Crystal  Space group  System  Theory  Remark  Result
β-trisilicon tetranitride  P63/m  vacancy–C complex (VSi–CSi), charge 0, spin 1, about C1 symmetry, nucleus: N with 2 Si at 1.63 to 1.64 Å, 2.97 Å from the atom with the most spin  hybrid DFT (HSE06)  the ground state is unsure  ¹⁴N principal hyperfine coupling constant (smallest in magnitude) 5.08 MHz; ¹⁴N A-tensor eigenvalue of intermediate magnitude 5.48 MHz; A(¹⁴N) principal value (largest in magnitude) 11.5 MHz; core contribution to A_iso(¹⁴N) -2.03 MHz
gas-phase dissociation AlMe2Br → AlMeBr + CH3  -  -  ωB97M-V//ωB97X-D3(BJ)  not checked against measurements  0 K bond dissociation energy 3.61 eV
otherwise clean Si(001)-2×1, with one Sb atom in the nearest like top site that isn't bonded to the site  -  reaction H* + H* → H2(g) (recombinative desorption) at the two atoms of one dimer (Si-H and Si-H), 2.36 nm² cell  r2SCAN+rVV10  not checked against measurements  ΔE to the non-interacting products (reaction energy) 2.13 eV; reaction energy, final state = products on the surface before desorption 2.09 eV; product desorption energy 0.04 eV
aqueous conversion of [In(C6H4O2)2(H2O)2]⁻ (octahedral, singlet, ligand bound by 4 phenolic O) to [In(C6H4O2)(C6H5O2)(OH)(H2O)2]⁻ (octahedral, singlet, ligand bound by 3 phenolic O, protonated at phenolic O)  -  balanced by liquid water; ligand, in any protonation state: catecholate  LC-ωPBE-D3(BJ)/SMD//B3LYP-D4 with no outer waters  not checked against measurements  ΔG° at 25 °C 23.1 kJ mol⁻¹
Ni  Fm-3m  adsorbed atomic S on the (111) surface, unreconstructed, with the A step (close-packed, with a square microfacet), on the vicinal (557) surface with terraces 12.0 Å wide, one S per 7.3 Å of step, with S in the terrace's middle, in an fcc hollow, bonded to 3 Ni of the terrace  DFT (PBEsol)  converged only to about 0.04 eV  work-function shift Δφ with respect to the clean surface 0.03 eV
aqueous conversion of [In(C6H5O7)(OH)(H2O)2]⁻ (distorted octahedral, singlet, ligand bound by 1 alcohol OH and 2 carboxyl O, protonated at coordinated alcohol O) to [In(C6H5O7)(OH)(H2O)]⁻ (trigonal bipyramidal, singlet, ligand bound by 1 alcohol O and 2 carboxyl O, protonated at carboxyl O)  -  balanced by liquid water; ligand, in any protonation state: citrate  PBE0-D3(BJ)/SMD//B3LYP-D4 with no outer waters  not checked against measurements  ΔG° at 25 °C 10.3 kJ mol⁻¹
an adlayer of CHC on Al/Rh-terminated RhAl(110)  -  1.01 nm² cell  r2SCAN+rVV10//rev-vdW-DF2  not checked against measurements  average formation energy per adsorbed species at 1.0 per square nanometre, relative to CH4 and H2 in the gas phase 3.29 eV; average formation energy per adsorbed species at 2.0 per square nanometre, relative to CH4 and H2 in the gas phase 3.30 eV; average formation energy per adsorbed species at 4.0 per square nanometre, relative to CH4 and H2 in the gas phase 3.25 eV; average formation energy per adsorbed species at 4.9 per square nanometre, relative to CH4 and H2 in the gas phase 3.47 eV; average formation energy per adsorbed species at 5.9 per square nanometre, relative to CH4 and H2 in the gas phase 3.65 eV; average formation energy per adsorbed species at 7.9 per square nanometre, relative to CH4 and H2 in the gas phase 4.13 eV
Co-doped, O-deficient tetragonal Hf0.5Zr0.5O2 (P42/nmc) with Co on 6.25% of cation sites and compensating vacancies on 3.12% of O sites  -  σ = 0, single SQS configuration, Hf15Zr15Co2O62  hybrid DFT (HSE06)  not checked against measurements; the tetragonal cell is distorted, and is tetragonal only on average  computed band gap Eg (counting any defect levels) 4.81 eV
Ta in place of one W atom 3.1 Å below the W(100) surface  -  -  RPBE on rescaled rev-vdW-DF2 geometries  the same calculation in rev-vdW-DF2 missed its lab check on pure metals  substitution energy of Ta for W relative to bulk Ta and bulk W -0.42 eV; energy change on moving the impurity to this site from an equivalent site 4.6 Å below the surface -0.16 eV
low-density a-InGaZnO4 (ρ = 5.24 g/cm³)  -  O atom (bonded to 1 In, 1 Ga and 1 Zn; to 2 In and 1 Zn without the defect; 1.66 Å from the defect) at an O vacancy (charge +2; the missing O was bonded to 1 In, 1 Ga and 1 Zn; nearest metals Ga at 2.1 Å, In at 2.4 Å, Zn at 2.4 Å, Zn at 2.8 Å and In at 3.2 Å)  HSE06 on r2SCAN geometries  such values missed their lab check; a learned potential made the glass  oxygen-17 quadrupolar coupling C_Q 4.65 MHz
reaction of SiH(SiH3)2-SiH3 with H2O2/HF in water (Si-Si bond oxidation, silicon cluster model)  -  3 further explicit waters, etchant at 1 mol/L, its parts already together, an alternative to the lowest path found, one-step oxidation  PBE0-D3(BJ)/SMD//B3LYP-D4  this method missed its lab check  Δ‡G at 25 °C (greatest increase from the reactants or any preceding local minimum) 116.9 kJ mol⁻¹
Ru(0001) (clean surface)  -  surface Ru atom (bonded to H and 9 Ru, and to C of the adsorbate; level with the adsorbate-free surface's top heavy atom; one of 4 alike) beside intact adsorbed Mo(C6H6)2, adsorbate coverage of 0.99 per nm²  r2SCAN+rVV10  partly dissociated, with a bond stretched by over 18%; at best metastable, as a reacted form is lower  bond length d(Ru-H) 2.02 angstrom; length of the shortest ruthenium–ruthenium bond 2.56 angstrom; upper end of the Ru–Ru bond-length range 2.74 angstrom; length of the Ru-C bond to the adsorbed species 2.46 angstrom
monoclinic zirconium oxide  P21/c  N interstitial defect (N_{i}), charge -1, on the O site with 3 Zr at 2.05 to 2.16 Å, atom: O with 1 N at 1.49 Å and 3 Zr at 2.21 to 2.28 Å, 1.5 Å from the defect  PBEsol ΔSCF on r2SCAN geometries  such values missed their lab check  O 1s BE shift referenced to the same crystallographic site in the pristine host 1.49 eV; O 1s XPS chemical shift vs. the mean of all oxygen sites in the defect-free crystal 1.27 eV
bare (111) face of Pt  -  one impact of a neutral 14.3 eV Xe atom, incident axis tilted 45° from the surface normal, two top-layer Pt atoms 0.89 and 1.11 Å off axis, slab T = 0 K, at the time step of largest force on the projectile  PBEsol on r2SCAN geometries  not checked against measurements; one trajectory, not a mean  potential energy referenced to the undisturbed surface and a distant projectile 6.18 eV
amorphous In2O3  -  O atom (bonded to 4 In at 2.15 to 2.26 Å), defect-free, quenched sample 2  DFT (r2SCAN)  such values missed their lab check; a learned potential made the glass  oxygen-17 quadrupolar coupling C_Q -2.58 MHz; electric-field-gradient (EFG) asymmetry η 0.40
a free-standing (111) film of 5 cation layers cut from monoclinic (P21/c) HfO2  -  with 6 H2O taken up on each face per 49 Å² cell  r2SCAN+rVV10  the same calculation in HSE06 missed its lab check; some molecules are loosely bound and turn easily; sensitive to the arrangement of H; the k-mesh can miss a band edge  IP (bulk VBM, average of both sides) 6.01 eV
Si(OEt)4 adsorbed on amorphous SiO2 with 4.1 Si-CH3 per nm²  -  molecular adsorbate, areal density 0.69 nm⁻²  r2SCAN+rVV10  one small patch, and a learned potential made the glass  net QTAIM charge of the adsorbate 0.00 e; adsorbate-induced shift of the vacuum level -0.01 eV
elemental silicon (Si)  -  Cr interstitial defect (Cr_{i}), charge +1, spin 5/2, about Td symmetry, nucleus: Si with 4 Si at 2.35 to 2.36 Å, 5.95 Å from the atom with the most spin, mean of 12 alike  r2SCAN on HSE06 geometries  the isotropic part lacks core polarization  isotropic hyperfine interaction with the ²⁹Si nucleus -1.63 MHz; A_dip(²⁹Si) (A∥ = A_iso + 2A_dip) -0.18 MHz
alpha-AlF3  R-3c  interstitial C  DD-RSH-CAM  a lower state may be missing; a charge may not be stable; the host's gap may be too wide; this method missed its lab check  (1+/2+) CTL above the VBM 7.49 eV; (1+/2+) CTL below the CBM 8.03 eV; (0/1+) CTL above the VBM 7.66 eV; (0/1+) CTL below the CBM 7.86 eV
hydroxylated bixbyite Y2O3(111) surface with 3.1 bridging OH/nm²  -  band of the bend of OH bonded to three Y (the lower in wavenumber of 2 such; 6 modes per cell), cell area 1.9 nm²  r2SCAN+rVV10  not checked against measurements  IR band intensity per simulation cell (electric field along the surface normal) 14 km/mol
zinc monoxide (ZnO)  -  Sb substitutional on Zn (SbZn), direction-averaged, q = +3, n_def = 1e20 cm⁻³, carrier-phonon scattering not included  r2SCAN + T-matrix and Boltzmann transport  this method missed its lab check on dopants that give free carriers; the defect's scattering is probably a little low; the change in the bonds probably reaches beyond the atoms calculated  κph at T = 200 K 31.1 W/m-K; κph at T = 400 K 18.3 W/m-K; κph at T = 600 K 12.9 W/m-K
SrPdAs  P63/mmc  r2SCAN structure  HSE06 + Boltzmann transport with a constant mean free path  the same calculation in r2SCAN missed its lab check; so anisotropic that a polycrystal's value can lie far from the mean; numerically unsure, as it hardly conducts in one direction  1/(e·abs(mean RH)) at 295 K 0.996 ×10²² cm⁻³
Mo(110) (clean surface)  -  surface Mo atom (bonded to 10 Mo, and to Cl of the adsorbate; level with the adsorbate-free surface's top heavy atom; one of 4 alike) beside reacted BCl3 (split into BCl (on Mo) and 2 × Cl (on Mo)), adsorbate coverage of 0.89 per nm²  r2SCAN ΔSCF on r2SCAN+rVV10 geometries  its lab check passed, but had no case like this; other products may be lower  Fermi-referenced Mo 3d5/2 XPS binding energy calibrated to a single measured peak 227.75 eV; XPS chemical shift of Mo 3d5/2 from the substrate component -0.14 eV; initial-state contribution to the Mo 3d5/2 core-level shift relative to the substrate peak 0.00 eV; final-state component of the Mo 3d5/2 CLS (referenced to the substrate line) -0.14 eV
gas-phase reaction InH2(CF3) → InH2 + CF3  -  -  a collision-limit estimate on CCSD(T)//PBE0-D3(BJ)  not checked against measurements  maximum possible log10 k∞ at 200 °C, k∞ in s⁻¹ -12.1; maximum possible log10 k∞ at 300 °C, k∞ in s⁻¹ -7.0; maximum possible log10 k∞ at 400 °C, k∞ in s⁻¹ -3.5